Task: estimate the r2SCAN meta-GGA result for a primary Si recoil in disilicon dinitride oxide (sinoite structure, c < b < a, PKA with 3 N and 1 O nearest neighbours, 200 atoms at 0 K, launch direction [0.15 0.22 -1] lying 48° from the nearest bond, closest pass 0.8 Å to the N atom 3.1 Å ahead, a single trajectory at a recoil energy of 61.6 eV) (remark: not checked against measurements).
Answer: stored energy of the relaxed damage 6.67 eV

Q: What does r2SCAN meta-GGA give for a primary Ga recoil in gallium antimonide (space group F-43m, No. 216) (4-fold coordinated by Sb, 144 atoms in the cell, 0 K, knock-on direction ≈3° from [100] and 53° from an outward bond vector, Sb atom 4.7 Å ahead and 2.0 Å off that line, one run with recoil energy 13.1 eV) (remark: not checked against measurements)?
A: The stored energy of the relaxed damage is 1.40 eV.